Q: What does PBEsol on r²SCAN geometries give for iron at the boron position (Fe_B) in HfB₂ (space group P6/mmm, no. 191) (remark: not checked against measurements; may not be converged with the cell's size)?
A: The dissolution energy of Fe with elemental bulk Fe and B as reference states is 4.01 eV.

Task: estimate the r²SCAN result for K on Si's site in IrSi (space group Pnma) (rich limits set by the pure elements or spontaneous vacancies, ignoring other compounds) (remark: not checked against measurements; may not be converged with the cell's size).
Answer: heat of solution of bulk potassium at the Ir-rich limit 4.63 eV and heat of solution of bulk potassium at the Si-rich limit 6.10 eV